First-principles data

a freestanding HfO₂ thin film with (111) orientation and 3 cation layers derived from the R3 bulk structure (indexed on a 5.1 × 5.1 × 5.1 Å cell, bare, faces named by its polarization as cut) was studied in HSE06 on r²SCAN+rVV10 geometries (remark: not checked against measurements; the film left that phase as it relaxed, and what it became depends on the search; the k-mesh can miss a band edge), where its ionisation energy (polarization's positive face) equals 7.90 eV, its ionisation energy (polarization's negative face) equals 7.90 eV, its electron affinity (polarization's positive face) equals 1.94 eV, its electron affinity (polarization's negative face) equals 1.94 eV and its theoretical band gap (counting any surface states) equals 5.96 eV.